DFT results

Within detailed balance with unit sticking on optB88-vdW//rev-vdW-DF2, the Si-terminated C49-TiSi<sub>2</sub>(021) slab (cell edges a < c < b) with adsorbed HCl (remark: the same calculation in rev-vdW-DF2 missed its lab check on binding energies) is found to have a log10 of the desorption rate constant in s⁻¹ (200 °C) of 11.5, a log10 of the desorption rate constant in s⁻¹ (300 °C) of 11.9 and a log10 of the desorption rate constant in s⁻¹ (400 °C) of 12.2.